First-principles data

r²SCAN+D3(BJ)-ATM run on ordered HgS0.2Se0.8 (No. 82) finished: formation energy per atom = -0.2 eV per atom
LDA+SOC run on tetragonal AgCsCl2 (remark: doubtful: it includes the strain energy of another functional's geometry) finished: formation energy per atom = -1.3 eV per atom
SevenNet-0 (machine-learned potential) run on Hf2Zr2CN3 (P4/mmm) finished: formation energy per atom = -1.6 eV per atom
r2SCAN run on Zn2CaS2Te (No. 156) finished: formation energy per atom = -1.1 eV per atom
MACE-MPA-0+D3(BJ) (machine-learned potential) run on Rb4H4TeS3 (Cm) finished: formation energy per atom = -0.7 eV per atom
PET-OMAD-S (machine-learned potential) run on Pd3Sn (Pmmn) finished: formation energy per atom = -0.5 eV per atom
PBEsol run on MgZnHg4Se4Te2 (Cm) finished: formation energy per atom = -0.4 eV per atom
LDA run on Li4NI (No. 129) finished: formation energy per atom = -0.7 eV per atom
BLYP run on Sr2ZnNBi (No. 11) (remark: doubtful: it includes the strain energy of another functional's geometry) finished: formation energy per atom = -0.7 eV per atom
PBEsol run on Mg2CdZnTe4 (R3m) finished: formation energy per atom = -0.6 eV per atom
r2SCAN run on Ti3PtZn2 (P4mm) finished: formation energy per atom = -0.5 eV per atom
MACE-MPA-0 (machine-learned potential) run on TaTi2B6 (No. 191) finished: formation energy per atom = -1.0 eV per atom